First-principles data

Formula	Space group	System	Method	Remark	Result
InGeGaTe3	P3m1, #156	(11-20) facet, 8.4-Å-thick slab	MS1	-	D(E) averaged from about 0.2 eV below to about 0.2 eV above EF 0.221 states/eV per atom
CaAl4	I4/mmm, #139	(100) facet, 10.7-Å-thick slab	r2SCAN+D4	-	D(E) averaged from about 0.2 eV below to about 0.2 eV above EF 0.307 states/eV per atom
Ti2In	Cmcm, #63	-	HSE06	-	D(E) averaged from about 0.2 eV below to about 0.2 eV above EF 0.518 states/eV per atom
ScSb (scandium antimonide)	P63/mmc, #194	(11-20) facet, 10.2-Å-thick slab	r2SCAN+SOC	doubtful	D(E) averaged from about 0.2 eV below to about 0.2 eV above EF 0.251 states/eV per atom
Ge5Si3C2	Imm2, #44	(100) facet, 3.6-Å-thick slab	HSE06	-	D(E) averaged from about 0.2 eV below to about 0.2 eV above EF 0.119 states/eV per atom
TaMoN2	P-3m1, #164	-	LDA	-	D(E) averaged from about 0.2 eV below to about 0.2 eV above EF 0.369 states/eV per atom; average Fermi velocity 6.471 10⁵ m/s
Sr5AgZn4	P4/mmm	(110) surface, 5.4 Å film	HSE06	doubtful	D(E) averaged from about 0.2 eV below to about 0.2 eV above EF 0.624 states/eV per atom
Ir4Co5	-	(110)-oriented slab, approx. thickness: 11 Å, orientation: {100} (parent cubic basis), substitution: Rh for outermost Co	PBEsol	-	D(E) averaged from about 0.2 eV below to about 0.2 eV above EF 1.349 states/eV per atom; spin polarisation of the electronic states near the Fermi level -7.12 %; largest single-site spin moment (m_max) 1.306 Bohr magnetons
HfAuAg	P4/nmm, #129	(100) facet, 5.1-Å-thick slab	HSE06	-	D(E) averaged from about 0.2 eV below to about 0.2 eV above EF 0.495 states/eV per atom
HfMoSi	P-62m	(10-10) surface, 6.1 Å film	r2SCAN+SOC	-	D(E) averaged from about 0.2 eV below to about 0.2 eV above EF 0.878 states/eV per atom
Pd4In3Al	P4/mmm	-	r2SCAN+SOC	-	D(E) averaged from about 0.2 eV below to about 0.2 eV above EF 0.310 states/eV per atom
Rh2MoO6	P42/mnm	(001) surface, 13.5 Å film	PBEsol	-	D(E) averaged from about 0.2 eV below to about 0.2 eV above EF 0.587 states/eV per atom
SrMgPt2Zn	I-4m2, #119	-	r2SCAN+SOC	-	D(E) averaged from about 0.2 eV below to about 0.2 eV above EF 0.359 states/eV per atom
PdSn	P63/mmc, #194	(10-10) facet, 10.6-Å-thick slab	optB88-vdW	-	D(E) averaged from about 0.2 eV below to about 0.2 eV above EF 0.493 states/eV per atom
HfCu2	P6/mmm, #191	(11-20) facet, 10.6-Å-thick slab	optB88-vdW	-	D(E) averaged from about 0.2 eV below to about 0.2 eV above EF 0.796 states/eV per atom
Sc3RhAl3Sn2	P-62m, #189	(10-10) facet, 18.0-Å-thick slab	r2SCAN+D3(BJ)+SOC	-	D(E) averaged from about 0.2 eV below to about 0.2 eV above EF 0.376 states/eV per atom